Calculated properties

AcCrGeO₆ [P3̄1c] was studied in r2SCAN+U shifted to the HSE06 gap, where its refractive index at 589 nm (across c) equals 2.44 and its refractive index at 589 nm (along c) equals 2.40.
BaPt₃Ge₂ [C2/m] was studied in DFT (r2SCAN), where its nearest neighbours (Pt–Ge) equals 2.48 Å and its nearest neighbours (Ba–Ge) equals 3.37 Å.
Cs₅AuPoO₂ [P4/mmm] was studied in r2SCAN+rVV10, where its formation energy equals -1.2 eV/atom.
YPd4Sn [C2/m] was studied in DFT (r2SCAN), where its states at the Fermi level per eV per atom of its element (Y 4d) equals 0.38, its states at the Fermi level per eV per atom of its element (Pd 4d) equals 0.19, its states at the Fermi level per eV per atom of its element (Sn 5s) equals 0.091 and its states at the Fermi level per eV per atom of its element (Sn 5p) equals 0.52.
Mg₃Fe₂O₅ [P1̄] was studied in r2SCAN+U, where its mean Bader charge (Mg) equals 1.75 e, its mean Bader charge (Fe) equals 1.40 e and its mean Bader charge (O) equals -1.61 e.
YSc3Se2 [C2/m] was studied in DFT (r2SCAN), where its states at the Fermi level equals 0.43 per eV per atom.
PdInGa₅ [P4/mmm] was studied in DFT (r2SCAN), where its width of hyperbolic range equals 0.00 eV and its mean interband ε2 from 800 to 2500 nm equals 82.
MgVO(AsO₄) [P2₁2₁2₁] was studied in DFT (r2SCAN), where its elastic constant (C11) equals 88.8 GPa, its elastic constant (C12) equals 39.1 GPa, its elastic constant (C13) equals 36.8 GPa, its elastic constant (C22) equals 84.1 GPa, its elastic constant (C23) equals 64.0 GPa and its elastic constant (C33) equals 144 GPa.